HSE06 on r²SCAN geometries gives an O atom (bonded to 3 Ga and 1 Zn; to 2 Ga and 1 Zn without the defect; 3.02 Å from the defect) at an O vacancy with one H 2.6 Å away (charge -1; as H on metal; the missing O was bonded to 3 Ga; the metals nearest to the vacant site are Ga at 1.4 Å, Ga at 1.6 Å, Ga at 2.2 Å, Ga at 3.4 Å and Zn at 3.4 Å) in amorphous Ga-Zn oxide (Ga:Zn = 2:1) (remark: such values missed their lab check; a learned potential made the glass; metals trap two of the electrons; the sign means little, as η is near 1) an electric quadrupole coupling constant C_Q of the O-17 nucleus of -3.28 MHz.
r²SCAN gives an O atom (neighbours Ga at 2.00 Å (which has 4 O), Ga at 2.01 Å (6 O), In at 2.18 Å (5 O), In at 2.22 Å (5 O); 2.34 Å from the defect) at interstitial H (charge -1; as H on metal; nearest metals Ga at 1.8 Å, In at 1.9 Å, Ga at 2.5 Å, Ga at 2.9 Å and Ga at 3.1 Å) in In-Ga-O in the amorphous phase (In:Ga at. ratio 2:1) (remark: such values missed their lab check; a learned potential made the glass; usually not the lowest form at this charge) an electric quadrupole coupling constant C_Q of the O-17 nucleus of 1.93 MHz and a quadrupolar asymmetry parameter ηQ of 0.51.
LAK on r²SCAN geometries predicts that an O atom (bonded to 3 In and 1 Zn; 3.90 Å from the defect) at an O vacancy holding two H (charge 0; as two H on metals; the missing O was bonded to 4 In; nearest metals In at 1.9 Å, In at 2.1 Å, In at 2.4 Å, In at 2.6 Å and In at 3.4 Å) in In-Zn-O in the amorphous phase (In:Zn at. ratio 2:1) (remark: such values missed their lab check; a learned potential made the glass) has an electric quadrupole coupling constant C_Q of the O-17 nucleus of 3.27 MHz.
HSE06 on r²SCAN geometries predicts that an O atom (bonded to 1 In and 2 Ga; 2.34 Å from the defect) at interstitial H (charge +1; as a hydroxyl; nearest metals Ga at 2.4 Å, Ga at 2.5 Å, Ga at 2.6 Å, Ga at 3.0 Å and Ga at 3.4 Å) in In-Ga-O in the amorphous phase (In:Ga at. ratio 1:5) (remark: such values missed their lab check; a learned potential made the glass) has an electric quadrupole coupling constant C_Q of the O-17 nucleus of 6.33 MHz.